Simulation summary

Zn<sub>5</sub>Sc<sub>6</sub> (Immm) | DFT (r2SCAN) | magnetization M: 0.00 μB per atom
Pu<sub>7</sub>SeBr<sub>12</sub> (R-3) | r²SCAN+U | magnetization M: 2.10 μB per atom
Na2AlRh2O6 (C2/m) | DFT (r2SCAN) | magnetization M: 0.00 μB per atom
FeLa<sub>2</sub> (C2/m) | DFT (r2SCAN) | magnetization M: 0.62 μB per atom